DFT results

| Crystal | Space group | System | Functional | Remark | Result |
|---|---|---|---|---|---|
| orthorhombic TiPt4 | Imma, No. 74 | (100) surface, thickness t = 7.9 Å | r²SCAN | - | density of states within about 0.2 eV of the Fermi energy 0.723 states/eV per atom |
| Ti5InGa2 | I4/mcm | neutral In-on-Ti antisite (11-fold site), 32-atom cell | GGA-PBEsol | - | density of states within about 0.4 eV of the Fermi energy 1.150 states/eV per atom |
| NiAs-type titanium(II) selenide | - | I(Se) center, sublattice concentration 1/18 | TM | doubtful: the average over energy may be far from the value at the Fermi level itself, and can even change the other way | density of states within about 0.4 eV of the Fermi energy 0.723 states/eV per atom |
| tetragonal Au4InSnSb2 | I4/mmm, No. 139 | Ag(Au) center (next to 2 In, 2 Sb and 2 Sn), sublattice concentration 1/16 | r2SCAN+rVV10 | - | density of states within about 0.4 eV of the Fermi energy 0.450 states/eV per atom |